DFT results

With transition-state theory on optB88-vdW//r2SCAN+rVV10, we obtain for the reaction Mo(CO)6 → Mo(CO)5* + CO* at a full inhibitor layer of benzenethiol (bound by PhSH → C6H5S* + ½ H2; 2.8 per nm²), less one molecule per cell, on clean TiN(100) (surface cell area 1.78 nm², p = 10 Pa) (remark: not checked against measurements; its electronic state is in doubt; the inhibitors move aside, over an unknown barrier; the product can fall back, so it assumes a further step that takes 1 s; with estimated vibrations) a log10 of the net rate per site in s⁻¹, ignoring competing reactions (150 °C) of -4.4, a log10 of the net rate per site in s⁻¹, ignoring competing reactions (250 °C) of -6.6 and a log10 of the net rate per site in s⁻¹, ignoring competing reactions (350 °C) of -8.0.

With transition-state theory on optB88-vdW//r2SCAN+rVV10, we obtain for H2O adsorbed on a full inhibitor layer of isopropanol (bound by iPrOH + OH* → C3H7O* + H2O; 5.0 per nm²) on OH-terminated amorphous HfO₂ (6.7 OH nm⁻²) (surface cell area 1.19 nm²) (remark: r2SCAN+rVV10 missed its lab check on layers' densities and losses; one patch of a glass that a learned potential made) a Arrhenius activation energy of molecular desorption (250 °C) of 0.73 eV, a log10 of the rate constant of molecular desorption in s⁻¹ (150 °C) of 7.9, a log10 of the rate constant of molecular desorption in s⁻¹ (250 °C) of 9.6, a log10 of the rate constant of molecular desorption in s⁻¹ (350 °C) of 10.7 and a log10 of the rate constant of molecular desorption in s⁻¹ (450 °C) of 11.5.